First-principles data

At the DFT-PBEsol level, a neutral Sb interstitial in InGa5Sb6 in R3 (24-atom cell) shows a calculated gap between filled and empty levels of 0.000 eV.
According to DFT (r2SCAN), Au substituting for Pt (next to 8 Co and 4 Pt) in Co4Pt5 in I4/mmm (1 in 15) has a substitution energy of 0.64 eV.
At the GAM level, Ga₃Zn₃V in R3̄m shows a formation energy of -0.12 eV/atom.
At the hybrid DFT (HSE06) level, the (101̄1) face of Al₄Cu in R3̄m (9.7 Å thick film) shows a work function of 4.16 eV.
According to DFT (r2SCAN), the neutral Au vacancy (next to 5 Au, 4 In and 1 Sn) in SnIn₂Au₆ in C2/m (27 atoms per supercell, pure elements as reference) (remark: doubtful: it includes the strain energy of another functional's geometry) has a formation energy of 0.09 eV.
According to DFT-PBEsol, a Pb dopant on an Al site (site 1 of 2) in Al₂In₄P₅As in Pmm2 (1 out of 4) has a substitution energy of 2.00 eV.
At the DFT-PBEsol level, ordered BeHg₀.₅Zn₀.₅Se₂ in Cm shows a hole mass (harmonic mean over directions) of 0.262 m_e.
According to DFT (r2SCAN), a neutral B vacancy (site 1 of 3) in VW3Cr2B4 in C2 (30-atom cell, from the pure elements) has a formation energy of 1.66 eV.